Simulation summary

* C_O + H near the interface of amorphous Al₂O₃ on amorphous InGaZnO₄, 6.3 Å into the amorphous InGaZnO4 from interface 2: HISS (remark: one site in one model; shallow levels aren't counted; the passivant doesn't stay bonded at the defect; the defect moves or rebonds away from this site; its depth differs with its charge) stable charge across the gap of amorphous InGaZnO4 7 e